First-principles data

HSE gives Pt₃Cu₂ (R3̄m, No. 166) (at p = 8 GPa) a volume of 13.6 Å³/atom.